Calculated properties

When Hf4C3N [Pm-3m, #221] is calculated with MS2, the density of states within about 0.4 eV of the Fermi energy is 0.166 states/eV per atom.
We ran revPBE on a substitutional sulfur impurity at the arsenic site (S_{As}) in InGaNAs [P3m1, #156] (11.1% S doping) and found that its density of states within about 0.4 eV of the Fermi energy is 0.246 states/eV per atom.
When a neutral vacant tantalum site (Va_{Ta}) in TaWMo2N4 [P2/m, #10] (32-atom supercell) is calculated with MS2, the density of states within about 0.4 eV of the Fermi energy is 0.424 states/eV per atom.
We ran PBE+D3(BJ) on a neutral vacant selenium site (Va_{Se}) (site 2 of 3) in Sn4S4Se3Te [P3m1, #156] (36-atom supercell) and found that its density of states within about 0.4 eV of the Fermi energy is 0.175 states/eV per atom.
When ThCu2H2 [P6/mmm] is calculated with LDA, the density of states within about 0.4 eV of the Fermi energy is 0.465 states/eV per atom.
We ran LDA on a substitutional germanium impurity at the gallium site (Ge_{Ga}) (site 3 of 6) in Ga3N2P [P3m1, #156] (sublattice concentration 1/18) and found that its density of states within about 0.4 eV of the Fermi energy is 0.111 states/eV per atom.
When PtIr2PdGe2Si2 [Pm] is calculated with SCAN, the density of states within about 0.4 eV of the Fermi energy is 0.161 states/eV per atom.
We ran revPBE on a substitutional germanium impurity at the arsenic site (Ge_{As}) in Cu2Sb-type diiron arsenide (25% Ge doping) and found that its density of states within about 0.4 eV of the Fermi energy is 0.948 states/eV per atom, its near-EF spin polarization is -52.29 %, its M_tot per cell is 14.42 Bohr magnetons and its maximum local spin moment is 2.492 Bohr magnetons.
When a substitutional lead impurity at the indium site (Pb_{In}) in rocksalt indium nitride [Fm-3m, #225] (sublattice concentration 1/16) is calculated with PW91, the density of states within about 0.4 eV of the Fermi energy is 0.067 states/eV per atom.
When a substitutional chlorine impurity at the boron site (Cl_{B}) in V5B2Si [I4/mcm, #140] (12.5% Cl doping) is calculated with LDA, the density of states within about 0.4 eV of the Fermi energy is 0.445 states/eV per atom.
When double perovskite Ba2CuWO6 is calculated with PBE (remark: doubtful: the average over energy may be far from the value at the Fermi level itself, and can even change the other way), the density of states within about 0.4 eV of the Fermi energy is 0.128 states/eV per atom and the near-EF spin polarization is -30.55 %.
We ran r²SCAN on a substitutional niobium impurity at the tantalum site (Nb_{Ta}) in TaWMo [I4mm, #107] (sublattice concentration 1/9) and found that its density of states within about 0.4 eV of the Fermi energy is 0.407 states/eV per atom.
When a substitutional nitrogen impurity at the carbon site (N_{C}) in Y2CH2 [P-3m1, #164] (sublattice concentration 1/6) is calculated with LDA (VWN), the density of states within about 0.4 eV of the Fermi energy is 0.197 states/eV per atom.
When Al [Fm-3m] is calculated with optB88-vdW, the density of states within about 0.4 eV of the Fermi energy is 0.417 states/eV per atom, the VRH shear modulus G is 20.62 GPa, the modulus of elasticity (Hill average) is 56.27 GPa, the second-order elastic constant C11 is 93.33 GPa, the second-order elastic constant C12 is 56.89 GPa and the second-order elastic constant C44 is 22.40 GPa. As measured, it has a shear modulus of 26 GPa (fcc), a Young's modulus of 68.9 GPa (wire), a C11 of 108.2 GPa (single crystal, 293 K, isothermal), a C12 of 61 GPa (fcc, single crystal, 298 K) and a C44 of 28 GPa (fcc, single crystal, 298 K).
When orthorhombic zirconium ruthenium phosphide is calculated with PBEsol, the density of states within about 0.4 eV of the Fermi energy is 0.550 states/eV per atom.
When Sn substituting for Al (site 1 of 7) in Ti3W2Al11 [P4mm] (4.55% Sn) is calculated with PBEsol, the density of states within about 0.4 eV of the Fermi energy is 0.442 states/eV per atom.
We ran PBE+D3(BJ) on Br substituting for S (next to 3 Mo) in ZrMoS4 [P-6m2] (1 in 16) (remark: doubtful) and found that its density of states within about 0.4 eV of the Fermi energy is 0.248 states/eV per atom.
When PbGeSi6C6Sn2 [Pm, #6] is calculated with r²SCAN, the density of states within about 0.4 eV of the Fermi energy is 0.143 states/eV per atom.
We ran r²SCAN on BaMg2Zn2Si3 [P-4m2, #115] and found that its density of states within about 0.4 eV of the Fermi energy is 0.139 states/eV per atom.
When Ag3Ga [R-3m, #166] is calculated with PBEsol, the density of states within about 0.4 eV of the Fermi energy is 0.321 states/eV per atom.
When TiMo7N8 [P3m1] is calculated with PBEsol, the density of states within about 0.4 eV of the Fermi energy is 0.454 states/eV per atom.
When a substitutional zirconium impurity at the niobium site (Zr_{Nb}) in D022 niobium trialuminide (sublattice concentration 1/9) is calculated with PBEsol, the density of states within about 0.4 eV of the Fermi energy is 0.191 states/eV per atom.
When TaNbS4 [P63/mmc] is calculated with PBE+D3(BJ), the density of states within about 0.4 eV of the Fermi energy is 0.546 states/eV per atom.
When a substitutional molybdenum impurity at the zirconium site (Mo_{Zr}) in ZrWC [P3m1, #156] (sublattice concentration 1/9) is calculated with PBE, the density of states within about 0.4 eV of the Fermi energy is 0.511 states/eV per atom.